Simulation summary

amorphous SiO₂ film surface with an areal OH density of 4.1/nm², HfI4 adsorbed, A = 1.45 nm² per cell; r²SCAN+rVV10 (remark: one patch of a glass that a learned potential made; the reference surface relaxed to a lower form; the slab has a lower form); change in the cell's dipole moment on adsorption (positive if its positive end points outward): -0.73 e Å; zero-point correction to the adsorption energy: 0.01 eV; harmonic entropy of adsorption (250 °C, 1 bar): -208 J/(mol K)
wurtzite-type Al₀.₇₅Sc₀.₂₅N with lanthanum substituted on 16.7% of the cation sites, (0001) film, ε_xx = ε_yy = +2%, single SQS cell (Al₂₈Sc₁₂La₈N₄₈); r²SCAN+rVV10; effective coordination number of N: 3.4; mean bond length of N: 1.986 Å
gas-phase reaction SiCl3(NMe2) → SiCl2(NMe2) + Cl; PBE0-D3(BJ); Si-Cl distance to the leaving ligand in the reactant: 2.049 Å; total Wiberg-Mayer bond order to the leaving ligand: 0.85; relaxed force constant of the bond that breaks: 271 N/m; Bader charge on the leaving ligand in the reactant: -0.77 e; electronic dissociation energy to unrelaxed fragments: 459 kJ/mol
aqueous Si–N cleavage in a silicon nitride cluster model (ring SiF₂NH(SiH₂NH)₂, site SiF₂-NH, etchant HF), 3 additional explicit H₂O, etchant at 1 mol L⁻¹, alternative pathway (associative) rather than the lowest found; ωB97M-V/C-PCM//B3LYP-D4 (remark: this method missed its lab check; ωB97M-V's Si-N barriers are far below those from measured etch rates); Gibbs energy barrier at 25 °C (largest rise from the reactants or any minimum reached first): 68.2 kJ/mol